Computed values

Cd2BiSbGa2S8 (C2, #5) by PBE+D4 (remark: doubtful: it includes the strain energy of another functional's geometry) → ΔH_f -0.50 eV atom⁻¹
MgCd3SSeTe2 (Pmm2) by PET-MAD-S 1.6+D3(BJ) (machine-learned potential) → ΔH_f -0.82 eV atom⁻¹
Co4HfZrSi4 (cobalt hafnium zirconium silicide) (Cmmm, #65) by GGA-PBE → ΔH_f -0.79 eV atom⁻¹
Rb2ZnNiCl6 (rubidium zinc nickel chloride) (P-3m1, #164) by optB88-vdW → ΔH_f -1.72 eV atom⁻¹
PbSiGe18 (Pm, #6) by PW91 (remark: doubtful: it includes the strain energy of another functional's geometry) → ΔH_f 0.05 eV atom⁻¹
C54 titanium digermanide (Fddd, #70) by WC (remark: doubtful: it includes the strain energy of another functional's geometry) → ΔH_f -0.50 eV atom⁻¹
ZrTiO4 (zirconium titanate) (P21, #4) by r2SCAN+rVV10 (remark: doubtful: it includes the strain energy of another functional's geometry) → ΔH_f -3.58 eV atom⁻¹ [expt.: ZrTiO4 (Pbcn): formation enthalpy -2024.1 kJ/mol (298 K)]
VNbO4 (vanadium niobium oxide) (I41md, #109) by GGA-PBEsol → ΔH_f -2.62 eV atom⁻¹